{"compound": "monoclinic SnCu2Na2Te4", "space_group": "C2/m", "method": "r2SCAN meta-GGA", "remark": "without LO-TO splitting", "top optical phonon [cm-1]": 181}
{"compound": "trigonal ZnBa2H6", "space_group": "P-3m1", "system": "(0001) plane strained biaxially by +2.4%, remaining dimensions unchanged", "method": "GGA-PBEsol", "remark": "without LO-TO splitting", "top optical phonon [cm-1]": 1156}
{"compound": "orthorhombic TaNb3AsBi3", "space_group": "Pmm2", "system": "+1.2% axial strain in the [010] direction", "method": "MACE-MPA-0 (machine-learned potential)", "remark": "without LO-TO splitting", "top optical phonon [cm-1]": 198}
{"compound": "monoclinic HfZn2O4", "space_group": "C2/m", "system": "+1% biaxial strain parallel to (010)", "method": "GGA-PBEsol", "remark": "without LO-TO splitting", "top optical phonon [cm-1]": 710}
{"compound": "orthorhombic Bi2Mn", "space_group": "Pnnm", "system": "at the lattice parameters of MnSb2", "method": "GGA-PBEsol", "remark": "without LO-TO splitting", "top optical phonon [cm-1]": 316}
{"compound": "tetragonal GaRhV2", "space_group": "P4/mmm", "method": "MACE-MPA-0 (machine-learned potential)", "remark": "without LO-TO splitting", "top optical phonon [cm-1]": 239}
{"compound": "stannite SnHgCu2S4", "system": "-1.6% axial strain in the [100] direction", "method": "GGA-PBEsol", "remark": "without LO-TO splitting", "top optical phonon [cm-1]": 338}
{"compound": "tetragonal Ag3ScLa2", "space_group": "P4/mmm", "method": "HSEsol", "remark": "without LO-TO splitting", "top optical phonon [cm-1]": 180}
{"compound": "cubic IrGe2", "space_group": "Fm-3m", "method": "HSE06 hybrid DFT", "remark": "without LO-TO splitting", "top optical phonon [cm-1]": 180}
{"compound": "hexagonal SnZrScC", "space_group": "P-6m2", "method": "GGA-PBEsol", "remark": "without LO-TO splitting", "top optical phonon [cm-1]": 534}
{"compound": "tetragonal AlCu", "space_group": "P4/mmm", "method": "r2SCAN meta-GGA", "remark": "without LO-TO splitting", "top optical phonon [cm-1]": 269}
{"compound": "spinel cadmium aluminum oxide", "space_group": "Fd-3m", "method": "GGA-PBEsol", "remark": "without LO-TO splitting", "top optical phonon [cm-1]": 761}